Within HSE06, on r²SCAN+rVV10's cells, Cs₂CdSe₂ (Ibam, No. 72) is found to have a HSE06 band gap pressure coefficient of 141 meV per GPa and a HSE06 band gap volume deformation potential of -3.02 eV.
Cs₅S₂Cl (I4/mcm, No. 140) was studied in HSE06, on r²SCAN+rVV10's cells, where its HSE06 band gap pressure coefficient equals 283 meV per GPa and its HSE06 band gap volume deformation potential equals -4.42 eV.
Within HSE06, on r²SCAN's cells, HgPtF₄ (I4/mcm, No. 140) is found to have a HSE06 band gap pressure coefficient of 60 meV per GPa and a HSE06 band gap volume deformation potential of -5.46 eV.
Within HSE06, on r²SCAN's cells, cubic mercury(II) fluoride is found to have a HSE06 band gap pressure coefficient of 2.0 meV per GPa and a HSE06 band gap volume deformation potential of -0.21 eV.
RbAgCl2 (P4/nmm) was studied in HSE06, on r²SCAN+rVV10's cells, where its HSE06 band gap pressure coefficient equals 116 meV per GPa and its HSE06 band gap volume deformation potential equals -2.57 eV.
HgPdF4 (I4/mcm) was studied in HSE06, on r²SCAN's cells, where its HSE06 band gap pressure coefficient equals 46 meV per GPa and its HSE06 band gap volume deformation potential equals -4.43 eV.
Within HSE06, on r²SCAN+rVV10's cells, CsCuBr₂ (C2/c, No. 15) is found to have a HSE06 band gap pressure coefficient of 115 meV per GPa and a HSE06 band gap volume deformation potential of -1.94 eV.
orthorhombic distrontium silicide was studied in HSE06, on r²SCAN+rVV10's cells, where its HSE06 band gap pressure coefficient equals -47 meV per GPa and its HSE06 band gap volume deformation potential equals 1.46 eV.
Within HSE06, on r²SCAN+rVV10's cells, Ba₄NAt₄Cl (I222, No. 23) is found to have a HSE06 band gap pressure coefficient of -13 meV per GPa and a HSE06 band gap volume deformation potential of 0.25 eV.
Within HSE06, on r²SCAN+rVV10's cells, CsAgF₂ (P4/nmm, No. 129) is found to have a HSE06 band gap pressure coefficient of 96 meV per GPa and a HSE06 band gap volume deformation potential of -3.39 eV.
Pr₄N₂Se₃ (C2/c, No. 15) was studied in HSE06, on r²SCAN's cells (remark: 4f levels left out), where its HSE06 band gap pressure coefficient equals -21 meV per GPa and its HSE06 band gap volume deformation potential equals 1.40 eV.